{"formula": "bare W(110)", "case": "reaction Mo(NMe2)4 → Mo(NMe2)3* + NMe2* (Mo(NMe2)4 = tetrakis(dimethylamido)molybdenum) at a full inhibitor layer of acetylacetone (enol) (bound by Hacac → C5H7O2* + ½ H2; 2.7 per nm²), less one molecule per cell,, 1.48 nm² cell", "xc": "rev-vdW-DF2//r2SCAN+rVV10", "remark": "not checked against measurements; from a constrained structure, not a true saddle; the top may be a constrained point on the way into the layer", "E_TS − E(separated reactants) [eV]": 0.56, "change in transition-state energy on inhibition, inhibited minus uninhibited, most favourable site on each surface [eV]": 4.80}
{"formula": "one Sr interstitial in FSG (SiOF) with 7% F", "case": "charge state 0, averaged over the lowest-energy site in each cell", "xc": "DD-PBE0 on r2SCAN geometries", "remark": "not checked against measurements; the glass is a bond-switching model", "solution energy relative to a free Sr atom [eV]": -1.69}
{"formula": "α-cristobalite SiO2(101) with 4.9 single silanols per nm²", "case": "C atom (in a molecule with no bond to the surface; bonded to 3 H and O) of intact adsorbed MeOH, coverage 0.61 per nm²", "xc": "r2SCAN on r2SCAN+rVV10 geometries", "Bader charge on C in the ground state [e]": 0.48, "Bader charge of C with the core hole (hole charge included) [e]": -0.59, "extra electrons in the adsorbate's Bader volumes with the core hole relative to the ground state (overestimate of charge transfer)": 0.07}
{"formula": "gas-phase bond fission of NbF2Cl3 yielding NbF2Cl2 + Cl", "xc": "PBE0-D3(BJ)//ωB97X-D3(BJ)", "remark": "not checked against measurements", "bond dissociation energy at 0 K [eV]": 3.21}
{"formula": "F on O's site in amorphous In-Ga-Zn oxide (In:Ga:Zn = 1:4:1)", "case": "charge -1, as a fluoride ion, with two electrons trapped near it, with F bonded to Ga at 1.92 Å, Zn at 2.08 Å", "xc": "r2SCAN meta-GGA", "remark": "a learned potential made the glass; the ion has left its site, so it's more like an interstitial near a neutral vacancy", "highest defect-mode frequency in the harmonic, fixed-host approximation [cm⁻¹]": 415, "Bader charge q_Bader of that F [e]": -0.80}
{"formula": "stack of α-In2Se3-type In2S3 (fourfold side up), α-In2Se3-type In2S3 (fourfold side down) and α-In2Se3-type In2S3 (fourfold side up) (bottom to top) in AcBbA BcCaB CbAaC stacking", "case": "sites labeled bottom to top, uppercase for anions and lowercase for cations", "xc": "rev-vdW-DF2", "remark": "not checked against measurements", "V_2 − V_1 (mean electrostatic potential at each layer's atoms, layers numbered from the bottom) [mV]": 25.0, "V_3 − V_2 (mean electrostatic potential at each layer's atoms, layers numbered from the bottom) [mV]": 4.9}
{"formula": "aluminum- and fluorine-doped TiO2 anatase (1 Al in place of titanium and 1 F in place of oxygen in 16 formula units)", "case": "minimum-energy configuration among those sampled, fully optimized, Pm symmetry, axes as in undistorted anatase, ordered a ≤ b", "xc": "DFT-LDA", "remark": "the same calculation in PBEsol on the r2SCAN+rVV10 structure missed its lab check", "electronic contribution to the permittivity along a": 6.45, "ion-clamped dielectric constant along b": 6.56, "electronic (ion-clamped) permittivity along c": 5.93}
{"formula": "interstitial Ca in a-SiN:H with 20 at.% H", "case": "charge: 0, configurational average over supercells", "xc": "PBEsol on r2SCAN geometries", "remark": "not checked against measurements; the glass is a bond-switching model; the guest binds to a flaw of the glass in some cells; a lower path may be missing", "migration energy barrier to a distance of 10 Å, referenced to the lowest site [eV]": 2.41}